Mg2SnSiN4 [I-4] | PET-OMat-S+D3(BJ) (machine-learned potential) (remark: without LO-TO splitting) | maximum zone-center phonon frequency (no LO-TO splitting) 769 cm⁻¹
Zn2Hg3SeTe4 [Cm] | Stillinger-Weber (force field) (remark: without LO-TO splitting) | maximum zone-center phonon frequency (no LO-TO splitting) 292 cm⁻¹
silver indium iodide AgInI4 [P2/m] | PBE+D3 (remark: without LO-TO splitting) | maximum zone-center phonon frequency (no LO-TO splitting) 153 cm⁻¹
RbCs3Br2I2 [R-3m] | PET-MAD-S 1.6 (machine-learned potential) (remark: without LO-TO splitting) | maximum zone-center phonon frequency (no LO-TO splitting) 96 cm⁻¹